{"compound": "LaNiF7", "space_group": "P-1", "method": "r²SCAN", "mean atomic volume [Å^3/atom]": 11}
{"compound": "K2RhF6", "space_group": "P-3m1", "method": "r²SCAN", "mean atomic volume [Å^3/atom]": 14}